Computed values

r²SCAN run on Zn2Mg2SeTe3 (R3m), +1% uniaxial strain along [11-20] finished: strain energy per atom = 0.498 meV atom⁻¹, uniaxial stress σ (positive in tension) = 0.541 GPa
r2SCAN+D4 run on cubic GaSb, (110) biaxial strain, ε = +1.5% finished: strain energy per atom = 4.774 meV atom⁻¹, mean in-plane stress (negative in compression) = 1.757 GPa
optB88-vdW run on β-SeO2, (001) biaxial strain, ε = -0.8% finished: strain energy per atom = 0.541 meV atom⁻¹, mean in-plane stress (negative in compression) = -0.627 GPa
rSCAN run on Rb2SeBr4 (I4/mmm), (110) biaxial strain, ε = +2% finished: strain energy per atom = 1.523 meV atom⁻¹, mean in-plane stress (negative in compression) = 0.338 GPa
r2SCAN+D3(BJ) run on Sn2O3 (P21/c), (001) biaxial strain, ε = -1.5% finished: strain energy per atom = 4.427 meV atom⁻¹, mean in-plane stress (negative in compression) = -3.457 GPa
r2SCAN+D3(BJ) run on CdMgTe2 (P-4m2), (001) biaxial strain, ε = +3% finished: strain energy per atom = 6.627 meV atom⁻¹, mean in-plane stress (negative in compression) = 1.031 GPa
PBEsol run on GaIn4Sb5 (Imm2), (001) biaxial strain, ε = -2.4% finished: strain energy per atom = 7.823 meV atom⁻¹, mean in-plane stress (negative in compression) = -1.617 GPa
PBEsol+D3 run on MgGeN2 (R-3m), ε_[11-20] = +0.5%, uniaxial finished: strain energy per atom = 0.290 meV atom⁻¹, uniaxial stress σ (positive in tension) = 1.941 GPa
r2SCAN+D3(BJ)-ATM run on AlIn3As4 (P3m1), (0001) biaxial strain, ε = +1.5% finished: strain energy per atom = 4.978 meV atom⁻¹, mean in-plane stress (negative in compression) = 1.948 GPa
PET-OMat-S+D3(BJ) (machine-learned potential) run on In2S3 (C2/m), +2% biaxial strain in the (001) plane finished: strain energy per atom = 5.579 meV atom⁻¹, mean in-plane stress (negative in compression) = 1.901 GPa
PET-OMat-S (machine-learned potential) run on Al3B2As5 (R3m), (10-10) biaxial strain, ε = -2.4% finished: strain energy per atom = 13.24 meV atom⁻¹, mean in-plane stress (negative in compression) = -4.574 GPa
HSE06+D3(BJ) run on Ti3Zr3Te4 (Amm2), ε_[100] = -1%, uniaxial finished: strain energy per atom = 1.719 meV atom⁻¹, uniaxial stress σ (positive in tension) = -2.438 GPa
r²SCAN run on CdCu2SiSSe3 (Cm), ε_[100] = +0.8%, uniaxial finished: strain energy per atom = 0.329 meV atom⁻¹, uniaxial stress σ (positive in tension) = 0.609 GPa
GAM run on NiRu3Mo2 (P-6m2), shear strain of +6.75% between the [11-20] and [1-100] directions (remark: doubtful) finished: strain energy per atom = 21.44 meV atom⁻¹, shear stress = 6.930 GPa
r2SCAN+D3(BJ)+SOC run on Cd3HgO4 (Pmmm), +3% uniaxial deformation along [010], cell otherwise fixed finished: strain energy per atom = 6.910 meV atom⁻¹, uniaxial stress σ (positive in tension) = 5.323 GPa
PBEsol run on scheelite-type HfSiO4, under biaxial strain of +2.4% in the (110) plane, other dimensions fixed finished: strain energy per atom = 18.43 meV atom⁻¹, mean in-plane stress (negative in compression) = 11.97 GPa
r2SCAN+D3(BJ) run on TiAs2S6 (R3), under biaxial strain of +1.5% in the (0001) plane, other dimensions fixed finished: strain energy per atom = 2.798 meV atom⁻¹, mean in-plane stress (negative in compression) = 1.245 GPa
PBEsol run on Ruddlesden-Popper SnBa2O4, ε_[100] = +3%, uniaxial finished: strain energy per atom = 6.539 meV atom⁻¹, uniaxial stress σ (positive in tension) = 4.342 GPa
EDIP (force field) run on open-framework Si (Si24), (010) biaxial strain, ε = -0.5% finished: strain energy per atom = 0.393 meV atom⁻¹, mean in-plane stress (negative in compression) = -0.574 GPa
PET-OMat-S (machine-learned potential) run on rhombohedral BaTiO3 (R3m), +3% biaxial strain in the (10-10) plane finished: strain energy per atom = 7.948 meV atom⁻¹, mean in-plane stress (negative in compression) = 3.002 GPa
r²SCAN run on Ga2BP3 (P3m1), (0001) biaxial strain, ε = -1.5% finished: strain energy per atom = 5.781 meV atom⁻¹, mean in-plane stress (negative in compression) = -3.614 GPa
PBEsol run on Ga3In2As2Sb3 (R3m), (10-10) biaxial strain, ε = +0.5% finished: strain energy per atom = 0.366 meV atom⁻¹, mean in-plane stress (negative in compression) = 0.457 GPa
vdW-DF-C09 run on Al3NPAs (Imm2), ε_[010] = +1%, uniaxial finished: strain energy per atom = 0.705 meV atom⁻¹, uniaxial stress σ (positive in tension) = 1.285 GPa
PET-MAD-S 1.6 (machine-learned potential) run on Zr3AgZn2 (P4/mmm), -1.6% biaxial strain in the (001) plane finished: strain energy per atom = 1.194 meV atom⁻¹, mean in-plane stress (negative in compression) = -0.631 GPa
MACE-MPA-0 (machine-learned potential) run on AuInI2 (C2/m), ε_[100] = +0.5%, uniaxial finished: strain energy per atom = 0.011 meV atom⁻¹, uniaxial stress σ (positive in tension) = 0.017 GPa
SCAN run on Al5As3Sb2 (Imm2), (001) biaxial strain, ε = +1% finished: strain energy per atom = 1.590 meV atom⁻¹, mean in-plane stress (negative in compression) = 1.019 GPa
MACE-MPA-0 (machine-learned potential) run on Ba2CuO3 (Immm), +1.5% biaxial strain in the (001) plane, other dimensions held finished: strain energy per atom = 4.059 meV atom⁻¹, mean in-plane stress (negative in compression) = 2.383 GPa
r2SCAN+rVV10 run on r-BN (R3m), (0001) biaxial strain, ε = +0.75% finished: strain energy per atom = 3.269 meV atom⁻¹, mean in-plane stress (negative in compression) = 8.254 GPa
HSE06 run on L12 Mn3Ge, (001) biaxial strain, ε = +1% (remark: doubtful) finished: strain energy per atom = 1.287 meV atom⁻¹, mean in-plane stress (negative in compression) = 1.166 GPa
PET-OMat-S (machine-learned potential) run on Ge3Si (P3m1), (0001) biaxial strain, ε = -1% finished: strain energy per atom = 2.408 meV atom⁻¹, mean in-plane stress (negative in compression) = -1.712 GPa
rev-vdW-DF2 run on epsilon-InSe (P-6m2), +1.2% biaxial strain in the (0001) plane finished: strain energy per atom = 1.657 meV atom⁻¹, mean in-plane stress (negative in compression) = 0.702 GPa
PBEsol run on BaGeAs2O8 (C2/m), -1% biaxial strain in the (001) plane finished: strain energy per atom = 1.570 meV atom⁻¹, mean in-plane stress (negative in compression) = -1.827 GPa